r²SCAN run on MgHf4Nb6Sn4C8(001) surface (#10) finished: work function φ = 4.16 eV
r²SCAN run on TaW2Mo2(103) surface (#129) finished: work function φ = 4.30 eV